* α-cristobalite SiO₂(101) surface with 2.4 trimethylsiloxy and 2.4 OH groups per nm², band of the antisymmetric Si-O stretch of O bonded to two Si (the higher in wavenumber of 2 such; one mode per cell), A_cell = 1.6 nm²: r2SCAN+rVV10 (remark: such values missed their lab check in r2SCAN+rVV10; one of several forms of this termination) ν̃_harm 1135 cm^-1, harmonic wavenumber after deuteration (H → D) 1137 cm^-1
* Si(001)-(2×1):H surface, gain peak (mostly the Ge-H stretch of GeH bonded to Ge and two Si) in the infrared difference spectrum (after less before, reacting groups only, field normal to the surface, 20 cm-1 line width) of the step H* + H* → H2(g) (with one atom from each of two neighbouring top atoms that aren't dimerised (GeH-H and GeH-H); each site atom also has an outer H), A_cell = 2.4 nm²: r2SCAN+rVV10 (remark: the product may have lower forms) ν̃_harm 2076 cm^-1